| crystal | space group | case | method | result |
|---|---|---|---|---|
| WMoGe4 | Cmmm | (010) surface, 8.2 Å film | DFT (r2SCAN) | density of states within about 0.2 eV of the Fermi level 0.555 states/eV per atom |
| CoCu₂ intermetallic | I4/mmm | (001) surface plane, 22.0 Å film | DFT (r2SCAN) | density of states within about 0.2 eV of the Fermi level 0.654 states/eV per atom; spin polarisation near the Fermi level -57.58 %; largest spin moment on one atom 1.859 μB |
| CaRhSiN | P4/nmm | (100) surface, 5.8 Å film | rVV10 | density of states within about 0.2 eV of the Fermi level 0.319 states/eV per atom |
| titanium antimonide Ti₃Sb | Pm3̄m | - | DFT (LDA) | density of states within about 0.2 eV of the Fermi level 1.502 states/eV per atom; mean Fermi velocity 2.336 10⁵ m/s |